Simulation summary

DFT (PBEsol) gives Pb6ZnSe7 (#166) (+1.2% strain applied along the [0001] axis) a lattice parameter a of 4.206 Å, a length of lattice vector c of 73.67 Å, a density of 8.216 g cm⁻³, an average nearest-neighbor distance of 2.975 Å, a shortest Zn–X distance (X in the first shell) of 2.763 Å and a longest Zn–neighbour distance in the first coordination sphere of 2.763 Å.

r2SCAN meta-GGA gives LiAc4HgGe2 (#166) a lattice parameter a of 5.590 Å, a length of lattice vector c of 27.52 Å, a density of 8.435 g cm⁻³, an average nearest-neighbor distance of 3.372 Å, a shortest Ac–X distance (X in the first shell) of 3.345 Å and a longest Ac–neighbour distance in the first coordination sphere of 3.965 Å.